*Mo(NH)I₃ → *Mo(HI)NI₂ on β-Mo₂N(001) (Mo/N termination) | harmonic transition-state theory on optB88-vdW//rev-vdW-DF2 (remark: the same calculation in rev-vdW-DF2 missed its lab check on barriers; the program warned about an electronic state; only an estimate, as no saddle converged) | log10 of the forward rate coefficient in s⁻¹ at 200 °C: -11.4 | log10 of the forward rate coefficient in s⁻¹ at 300 °C: -6.8 | log10 of the forward rate coefficient in s⁻¹ at 400 °C: -3.5
4H-SiC(0001) with one OH group on each top-layer Si, reaction O-H* + Si2Cl6 → O-Si(SiCl3)Cl2* + HCl (first ligand exchange; SiCl3 = trichlorosilyl), 0.98 nm² cell | RPBE//r2SCAN+rVV10 (remark: r2SCAN+rVV10 missed its lab check on barriers; on the hexagonally stacked one of this polytype's two terraces) | activation energy, taken as the largest minimum-to-saddle rise: 2.53 eV | relative energy of the TS (separated reactants = 0): 2.88 eV | reverse-direction barrier height, max rise from a minimum to a saddle: 1.48 eV | overall Ea (max. rise from any state to a later state, incl. desorption): 2.88 eV
GeS₂ in the amorphous state, one NH3 molecule, at one cell's lowest site, centred 1.3 Å from the nearest atom of the undisturbed glass, closest contact N to Ge 1.98 Å | r2SCAN+rVV10 (remark: not checked against measurements; a learned potential made the glass) | solution energy (relative to the free gas, negative if bound): -1.10 eV | zero-point energy (ZPE) contribution to the energy of solution: 0.13 eV
ZrN (space group Fm-3m), In on Zr's site | RPBE on r2SCAN geometries (remark: not checked against measurements) | solution energy of In relative to bulk In and bulk Zr: 5.15 eV
InGaZnO₄ (amorphous, quench rate = 3 K/ps), Ga atom (bonded to 4 O; 3.09 Å from the defect) at an O vacancy holding one H (charge -1; as H on metal; the missing O was bonded to 2 In and 1 Zn; nearest metals In at 1.8 Å, In at 1.9 Å, Zn at 2.2 Å, Ga at 3.3 Å and Zn at 3.5 Å) | LAK on r2SCAN geometries (remark: such values missed their lab check; a learned potential made the glass; it may ionize in a larger cell; metals trap two of the electrons, and in HSE06 such forms are almost never as stable as charge +1) | NQCC C_Q for Ga-71: 15.9 MHz
wurtzite aluminum nitride (space group P6₃mc), oxygen–hafnium defect pair (O_{N}–Hf_{Al}), charge +1, spin 1/2, about C1 symmetry, nucleus: N with 4 Al at 1.88 to 1.89 Å, 3.55 Å from the atom with the most spin | PBEsol on HSE06 geometries | ¹⁴N isotropic hyperfine coupling constant: 30.6 MHz | nitrogen-14 anisotropic hyperfine parameter (A∥ − a)/2: 2.23 MHz | ¹⁴N nuclear quadrupole coupling constant: 0.20 MHz | spin density integrated over the atom's Voronoi cell: 0.060 electrons
CH₃CH₂I* → CH₃CHI* + H* on Mo(110) precovered with 5.3 I/nm², 1.12 nm² cell | harmonic transition-state theory on optB88-vdW//rev-vdW-DF2 (remark: the same calculation in rev-vdW-DF2 missed its lab check on clean surfaces' barriers; the layer rearranges into a higher form than its reference, and a lower one may exist; the barrier may be too high, as the path starts above the reactants' lowest state) | base-10 logarithm of the per-site reverse rate constant in s⁻¹ at 300 °C and unit coverages: 7.0
the reaction cyclo[C(CH2O)CHCHCHCH]* + O* → cyclo[C(CHO)CHCHCHCH]* + OH* on Rh(100) | r2SCAN+rVV10//rev-vdW-DF2 (remark: the same calculation in rev-vdW-DF2 missed its lab check) | energy barrier measured from the isolated adsorbed reactants: 1.41 eV
Ir (space group Fm-3m), adsorbed atomic C on the (111) surface, unreconstructed, with the B step (close-packed, with a triangular microfacet), on the vicinal (332) surface with terraces 12.5 Å wide, one C per 8.1 Å of step, with C in the terrace's middle, bonded to 1 Ir of the terrace | GGA-PBEsol | height relative to the unrelaxed terrace: 2.09 angstrom | closest C-Ir contact: 1.72 angstrom
gas-phase proton-transfer reaction BH(CH₃)₂ + H₂ → BH₂CH₃ + CH₄ | transition-state theory with Eckart tunneling on ωB97M-V//ωB97X-D3(BJ) (remark: this method missed its lab check on rates) | log10(k∞/k_coll) at 100 °C: -17.9 | log10(k∞/k_coll) at 200 °C: -15.0 | log10(k∞/k_coll) at 300 °C: -13.1 | log10(k∞/k_coll) at 400 °C: -11.7
cubic gallium phosphide, gallium-site cobalt, net spin 2 μB at charge 0 and 3 μB at charge -1 | DD-r2SCAN (remark: depends on the cell's size; from an extrapolated curve; such barriers missed their lab check, and real ones can be far lower) | classical hole capture barrier at charge -1 from the configuration coordinate diagram: 0.23 eV
a-InGaZnO (In:Ga:Zn = 1:2:1), Ga atom (bonded to 5 O; 3.63 Å from the defect) at an O vacancy (charge 0; the missing O was bonded to 1 In and 2 Zn; nearest metals Zn at 1.6 Å, In at 1.6 Å, Zn at 1.9 Å, Ga at 3.4 Å and Ga at 3.6 Å) | r²SCAN (remark: such values missed their lab check; a learned potential made the glass) | NQCC C_Q for Ga-71: 14.4 MHz | η (EFG): 0.51